DFT results

Ag [Fm-3m], (110) surface, 7.2 Å film | GGA-PBE | density of states at the Fermi level 0.258 states/eV per atom